First-principles data

Nb3W2 (C2/m) by DFT-HSE06 -> calculated bandgap 0.00 eV
Fe4CoNi15 (P4/mmm) by DFT-PBEsol -> mean atomic volume 10.6 A^3/atom
δ-tungsten mononitride, [0001]–[1-100] shear strain: +4.5% by DFT-HSE06 -> calculated bandgap 0.00 eV
CuRh2Zr3 (P4/mmm, no. 123) by DFT-r2SCAN -> ΔH_f -0.59 eV atom⁻¹
LaClAt2 (R3m), +3% biaxial strain in the (0001) plane by rev-vdW-DF2 -> harmonic average of the effective mass of holes over crystal directions 0.481 m₀, total energy per atom referenced to zero strain 15.04 meV atom⁻¹, average in-plane normal stress (+ tensile, − compressive) 2.015 GPa
Al4InN2P3 (R3m, no. 160), -1% biaxial strain parallel to (0001) by vdW-DF -> calculated bandgap 0.00 eV
LaCdGeI (R-3m) by rev-vdW-DF2 -> ΔH_f -0.99 eV atom⁻¹
PtS4V (Cm, no. 8), parallel spin alignment by DFT (LDA) (remark: doubtful) -> mean atomic volume 17.2 A^3/atom
WIrO4 (Cmmm), +1% biaxial strain in the (100) plane by DFT-r2SCAN -> unit cell dimension a 6.518 Å, lattice parameter b 6.772 Å, cell length c 3.074 Å, calculated density 10.77 g/cm3, average nearest-neighbor distance ⟨d_NN⟩ 1.976 Å, minimum first-shell coordination distance d_min of W 1.921 Å
NNbSn3 (Pm-3m, no. 221) by DFT-PBEsol -> near-Fermi-level density of states (DOS, window half-width ≈ 0.2 eV) 0.680 states/eV per atom
BrFPb, atomically thin sheet, lattice parameters set to PbFI values by DFT-HSE06 -> calculated E_g (direct) 4.447 eV
In2NiYb (Cmcm, no. 63), -1% strain applied along the [010] axis by DFT-HSE06 -> near-Fermi-level density of states (DOS, window half-width ≈ 0.2 eV) 0.356 states/eV per atom